compound & case & method & remark & Ga 2p3/2 core-level binding energy (CLBE, from the surface's pre-adsorption vacuum level, aligned to one measured peak) [eV] \\
\hline
bare β-Ga2O3(010) & surface Ga atom (bonded to 4 O, and to Cl of the adsorbate; 0.3 Å below the adsorbate-free surface's top heavy atom) beside reacted HfCl4 (split into Cl3Hf (on Ga and O) and Cl (on Ga)), coverage 0.73 per nm² & r2SCAN ΔSCF on r2SCAN+rVV10 geometries & its lab check passed, but had no case like this; the surface is metastable, as it has a lower form; its calibration, in a metal, may not carry over; other products may be lower & 1123.25 \\